DFT results

Crystal  Case  Theory  Remark  Ligand uptake energy (negative = exothermic) [eV]
AlOF (amorphous)  reaction Al(HCOO)* + F* + HCOOH(g) → Al(HCOO)2* + HF(g) at a top Al atom (originally bonded to 4 F and 2 O), in a rebuilt form of the surface, 1.39 nm² cell  r²SCAN+rVV10  not checked against measurements; a state may be metastable; one site of one small amorphous model  0.02
α-AlF3 (01-12) surface with one additional AlF3 unit on it  reaction Al(C2H5)2* + F* + C2H6(g) → Al(C2H5)3* + HF(g) at the added Al atom (originally bonded to 5 F), 1.92 nm² cell  ωB97M-V//r²SCAN+rVV10  not checked against measurements; a state may be metastable  2.95
GaF3 (01-12) facet at its site of sixfold coordination  reaction Ga* + F* + CH4(g) → Ga(CH3)* + HF(g) at a top Ga atom (originally bonded to 6 F), 2.01 nm² cell  rev-vdW-DF2//r²SCAN+rVV10  not checked against measurements; a state may be metastable  0.67
ZrF4(100) in the β phase  reaction Zr* + F* + Al(CH3)3(g) → Zr(CH3)* + AlF(CH3)2(g) at a top Zr atom (originally bonded to 6 F), 1.54 nm² cell  r²SCAN+rVV10  not checked against measurements  0.25
ScF3(100) at its fivefold site  reaction Sc* + CO(g) → Sc(CO)* at a top Sc atom (originally bonded to 5 F), 1.62 nm² cell  ωB97M-V//r²SCAN+rVV10  not checked against measurements  -0.66
anatase TiO2(101) without adsorbates  reaction Ti(OCH3)* + CH3OH(g) → Ti(OCH3)2* + H* (on O) at a top Ti atom (originally bonded to 5 O), 1.55 nm² cell  RPBE//r²SCAN+rVV10  not checked against measurements  -0.43
ZnF2(110) with one added ZnF2 unit  reaction ZnCl* + F* + HCl(g) → ZnCl2* + HF(g) at the added Zn atom (originally bonded to 5 F), 1.65 nm² cell  HSE06-D3(BJ)//r²SCAN+rVV10  not checked against measurements  -0.45
(111) CaF2 surface  reaction Ca* + F* + CH4(g) → Ca(CH3)* + HF(g) at a top Ca atom (originally bonded to 7 F), 1.52 nm² cell  ωB97M-V//r²SCAN+rVV10  not checked against measurements  3.14
(0001) surface of cobalt with one adatom  reaction CoCl2(NH3)* + NH3(g) → CoCl2(NH3)2* at the added Co atom (originally bonded to 3 Co), 1.31 nm² cell  RPBE//r²SCAN+rVV10  not checked against measurements; a state may be metastable  -0.50
ZrF4(100) in the β phase  reaction Zr(NMe2)* + F* + HNMe2(g) → Zr(NMe2)2* + HF(g) at a top Zr atom (originally bonded to 6 F), 1.54 nm² cell  ωB97M-V//r²SCAN+rVV10  not checked against measurements; a state may be metastable  1.06
bixbyite-structure In2O3(111) fluorinated to 3.4 F per nm²  reaction InCl2* + F* + SiCl4(g) → InCl3* + SiFCl3(g) at a top In atom (originally bonded to 3 O and 3 F), 1.78 nm² cell  r²SCAN+rVV10  not checked against measurements; a state may be metastable  -0.82
(10-14) CoCl2 surface  reaction Co(CO)* + CO(g) → Co(CO)2* at a top Co atom (originally bonded to 5 Cl), 1.49 nm² cell  ωB97M-V//r²SCAN+rVV10  not checked against measurements; another spin state is close in energy  1.04
pristine amorphous HfO2 surface  reaction Hf* + Htfac(g) → Hf(tfac)* + H* (on O) (tfac = trifluoroacetylacetonate) at a top Hf atom (originally bonded to 5 O), 1.19 nm² cell  rev-vdW-DF2//r²SCAN+rVV10  not checked against measurements; one patch of a glass that a learned potential made  -2.83
bare wurtzite ZnO(10-10)  reaction ZnCl2(THF)* + THF(g) → ZnCl2(THF)2* at a top Zn atom (originally bonded to 3 O), 1.34 nm² cell  r²SCAN+rVV10  not checked against measurements; a state may be metastable  -0.75
bare (100) facet of NiO  reaction Ni* + Hhfac(g) → Ni(hfac)* + H* (on O) at a top Ni atom (originally bonded to 5 O), 1.38 nm² cell  r²SCAN+rVV10  not checked against measurements  -2.08
pristine amorphous Al2O3 surface  reaction AlCl3* + pyridine(g) → AlCl3(py)* (py = pyridine) at a top Al atom (originally bonded to 3 O), 1.11 nm² cell  ωB97M-V//r²SCAN+rVV10  not checked against measurements; a state may be metastable; one patch of a glass that a learned potential made  -1.34
(10-14) NiCl2 surface  reaction Ni* + PF3(g) → Ni(PF3)* at a top Ni atom (originally bonded to 5 Cl), 1.44 nm² cell  rev-vdW-DF2//r²SCAN+rVV10  not checked against measurements  -0.69
(010) YF3 surface  reaction YCl* + F* + HCl(g) → YCl2* + HF(g) at a top Y atom (originally bonded to 8 F), 1.66 nm² cell  ωB97M-V//r²SCAN+rVV10  not checked against measurements  0.07
(110) MgF2 surface  reaction Mg* + F* + H2(g) → MgH* + HF(g) at a top Mg atom (originally bonded to 5 F), 1.58 nm² cell  ωB97M-V//r²SCAN+rVV10  not checked against measurements; a state may be metastable  2.46
fluorinated monoclinic HfO2(-111), with 18.3 F per nm²  reaction Hf(acac)* + F* + Sn(acac)2(g) → Hf(acac)2* + SnF(acac)(g) at a top Hf atom (originally bonded to already come out onto the surface, 6.3 Å from its site, and has 6 F), in a rebuilt form of the surface, 1.31 nm² cell  HSE06-D3(BJ)//r²SCAN+rVV10  not checked against measurements; the surface has many rebuilt forms, and lower ones may exist; the surface is metastable, as it has a lower form  -1.05
fluorinated β-Ga2O3(010), with 11.6 F per nm²  reaction Ga* + F* + C2H6(g) → Ga(C2H5)* + HF(g) at a top Ga atom (originally bonded to 3 F and 2 O), 1.37 nm² cell  HSE06-D3(BJ)//r²SCAN+rVV10  not checked against measurements; the surface is metastable, as it has a lower form  0.68
(0001) LaF3 surface  reaction La* + F* + Hhfac(g) → La(hfac)* + HF(g) at a top La atom (originally bonded to 9 F), 1.33 nm² cell  HSE06-D3(BJ)//r²SCAN+rVV10  not checked against measurements  -0.38
(111) surface of copper with one adatom  reaction CuCl* + pyridine(g) → CuCl(py)* (py = pyridine) at the added Cu atom (originally bonded to 3 Cu), 1.37 nm² cell  r²SCAN+rVV10  not checked against measurements  -1.53
HfF4 (amorphous)  reaction Hf* + F* + HCOOH(g) → Hf(HCOO)* + HF(g) at a top Hf atom (originally bonded to 6 F), 1.39 nm² cell  rev-vdW-DF2//r²SCAN+rVV10  not checked against measurements; one site of one small amorphous model  -0.23